First-principles data

Within r²SCAN+rVV10, the reaction MoO2(acac)2 → C10H13MoO6* + H* (by C-H scission; MoO2(acac)2 = bis(acetylacetonato)dioxomolybdenum) at a full inhibitor layer of (dimethylamino)trimethylsilane (bound by SiMe3(NMe2) → SiC5H14N* + ½ H2; 2.0 per nm²), less one molecule per cell, on bare molybdenum(110) (supercell area of 1.54 nm²) is found to have a Bader atomic charge of the Mo atom taking part in the reaction, at the transition state of 0.24 e, a Bader atomic charge of the C atom taking part in the reaction, at the transition state of -0.13 e and a Bader atomic charge of the H atom taking part in the reaction, at the transition state of -0.18 e.